Simulation summary

crystal & system & method & remark & net Rh growth per cycle (300 °C) [atoms/nm²] \\
\hline
thermal ALD of Rh on Rh(111) using Rh(hfac)(CO)$_2$ followed by CH$_3$CH$_2$OH & doses: 10 Pa for 2 s then 100 Pa for 10 s, with 5 s purges, hfac: hexafluoroacetylacetonate & a mean-field microkinetic model on optB88-vdW//rev-vdW-DF2 (worse than guessing on published processes) & this model missed its lab check; the model has no sink for the precursor's carbon, so any that stays limits growth; no growth of Rh, with solid RhF3 favoured; that may be false, as this functional puts deposition too far uphill & 0.00 \\